First-principles data

LiNbO3-type LiTaO3, Pd_Ta defect; r2SCAN; shortest Pd–O separation, defect charge -1: 2.00 Å; off-center distance of the Pd dopant, charge state -1: 0.11 Å; shortest Pd–O separation, defect charge -2: 2.02 Å; off-center distance of the Pd dopant, charge state -2: 0.11 Å; shortest Pd–O separation, defect charge -3: 2.14 Å; off-center distance of the Pd dopant, charge state -3: 0.11 Å
ordered Mg0.5Zn0.5O (Pmc21), Pd_i defect, chemically ordered alloy; HSE06; shortest Pd–O separation, defect charge +3: 2.02 Å; shortest Pd–O separation, defect charge +2: 2.13 Å; shortest Pd–O separation, defect charge +1: 2.01 Å; shortest Pd–O separation, defect charge 0: 2.01 Å
rhombohedral LaAlO3 (R-3c), Pd_Al defect; HSE06; shortest Pd–O separation, defect charge +1: 1.95 Å; off-center distance of the Pd dopant, charge state +1: 0.00 Å; shortest Pd–O separation, defect charge 0: 1.98 Å; off-center distance of the Pd dopant, charge state 0: 0.00 Å; shortest Pd–O separation, defect charge -1: 2.10 Å; off-center distance of the Pd dopant, charge state -1: 0.00 Å